Computed values

compound, system, theory, total net Bader charge summed over the adsorbate atoms [e], ΔWF on adsorption [eV], upper end of the adsorbate's harmonic vibrational spectrum [cm⁻¹]
Me-amd adsorbed on Si-terminated NiSi2(111) precovered with 5.2 CH3 per nm², "1.15 nm² cell, Me-amd: N,N'-dimethylacetamidinate", rev-vdW-DF2, -0.87, -1.03, 3078